Pd20Te7 (R-3) by r²SCAN+rVV10 → density of states within about 0.4 eV of the Fermi level 0.426 states/eV per atom
Sr₄LiAg₃Te₄F₄ (I4̄2m, tetragonal) by PET-MAD-S 1.6 (machine-learned potential) → transverse speed of sound in a polycrystal 1.995 km/s, elastic Debye temperature 234.3 K
WP2 (Cmc21), Zr substituting for W, 1 in 12 by LDA → density of states within about 0.4 eV of the Fermi level 0.209 states/eV per atom
Y3CuZn2 (P4/mmm) by vdW-DF3-opt1 → volume 21.1 Å³/atom
ZrIn₂Al intermetallic (I4/mmm, tetragonal), Alᵢ× center, 36-atom cell by r2SCAN → largest shift of a host atom 1.142 Å
Pb₃SSe₂ (P2₁/m, monoclinic), (010) facet, 8.5 Å film by PBEsol → calculated band gap 1.06 eV
Hf₅TiMo₂C₄N₄ (C2, monoclinic) by r2SCAN → energy of mixing from Ti3MoC2N2 and Hf3MoC2N2 in the Imm2 structure 13.82 meV/atom
cesium silver gold fluoride (Cs₂AgAuF₆) (I4/mmm, tetragonal) by PBEsol → mean electron effective mass 0.39 m_e
SiS2 (Pna21), (010) surface, 11.6 Å film by GAM → electron affinity 3.86 eV
HfZrTiS6 (Cm), sheet, 1 layer by optB88-vdW → ionization energy 6.56 eV
indium gallium selenide (InGaSe₃) (C2/m, monoclinic), two-dimensional structure, 2 layers by rVV10 → calculated band gap 0.50 eV
lanthanum oxide (LaO), (110)-cut slab, about 10 Å thick, with Lu for the outermost La by PBEsol → mean distance to the nearest neighbour 2.182 Å, height between the outermost atoms 8.346 Å, distance from a replaced site to the nearest atom of the rest of the film 2.040 Å
titanium tungsten boride (TiWB₂) (Pmc2₁, orthorhombic) by mBEEF → density of states within about 0.4 eV of the Fermi level 0.206 states/eV per atom
chalcopyrite CdGeAs2 (I-42d) by LDA → volume 24.5 Å³/atom
AgZn7Ga4 (P-3m1), neutral Ag-on-Zn antisite (site 2 of 4), 48-atom cell by PBEsol → density of states within about 0.4 eV of the Fermi level 0.318 states/eV per atom
rubidium sodium mercury fluoride (Rb₂NaHgF₆) (Fm3̄m, cubic), O_{F} center, 1 in 24 by PBEsol → density of states within about 0.4 eV of the Fermi level 0.520 states/eV per atom
niobium aluminum carbide (Nb₄AlC₃) (P6₃/mmc, hexagonal), Sn_{Al} center, 25% Sn by rev-vdW-DF2 → density of states within about 0.4 eV of the Fermi level 0.336 states/eV per atom
La3Ru2Cu4 (C2/m), (010) surface, 8.4 Å film by PBEsol → surface energy 1.10 J/m2
Mg₄Pt₂PdAu intermetallic (R3̄m, rhombohedral) by EAM (force field) → volume 18.1 Å³/atom
Ca6TiO8 (Fm-3m) by M06-SX → calculated widest gap near the Fermi level 5.697 eV, calculated gap between filled and empty levels 5.697 eV
FePt₃ intermetallic (P4/mmm, tetragonal) by r²SCAN+rVV10 → density of states within about 0.4 eV of the Fermi level 0.698 states/eV per atom, largest spin moment on one atom 3.614 μB; vs lab value: FePt3 (phase not stated): ordered moment = 3.3 μB (for Fe)
beta-Sr₂SiO₄, In_{Si} center, 1 in 4 by mBJ → net spin moment of the cell 1 μB, largest spin moment on one atom 0.587 μB
sodium silver indium telluride (NaAgIn₂Te₄) (I4̄, tetragonal), Zn_{Ag} center, 1 in 4 by r2SCAN → substitution energy 0.30 eV
magnesium cadmium zinc sulfide (MgCdZnS₃) (P6₃mc, hexagonal), (101̄0) facet, 10.3 Å film by PET-OMAD-S (machine-learned potential) → surface energy 0.71 J/m2
magnesium tin zinc oxide (Mg₂SnZnO₄) (Pm, monoclinic), Li_{Mg} center (site 2 of 2), 25% Li by r2SCAN → calculated widest gap near the Fermi level 0.452 eV, calculated gap between filled and empty levels 0.000 eV
fergusonite LuNbO₄ (C2/c, monoclinic) by PBEsol → formation energy -3.25 eV/atom
In₆PAs₂Sb₃ (P1, triclinic), Ga_{In} center (site 5 of 6), 1 in 12 by r2SCAN → substitution energy -0.08 eV
YNi2Cu4 (I4/mmm), (101) surface, 11.3 Å film by mBEEF (remark: doubtful: it includes the strain energy of another functional's geometry) → surface energy 1.60 J/m2
ZrSnS₂Te₂ (Pm, monoclinic), two-dimensional structure, 1 layer by r²SCAN+D3(BJ) → cleavage energy 0.31 J/m2
cesium bismuth chloride (Cs₂BiCl₅) (I4mm, tetragonal) by HSE06 → calculated widest gap near the Fermi level 4.320 eV, calculated gap between filled and empty levels 4.320 eV
Ti7WC6N2 (Pm) by r2SCAN → lattice constant a 5.270 Å, lattice constant b 3.045 Å, lattice constant c 10.10 Å
lanthanum titanium aluminum oxide (LaTi₂AlO₆) (Pmc2₁, orthorhombic) by LDA → density of states within about 0.4 eV of the Fermi level 0.456 states/eV per atom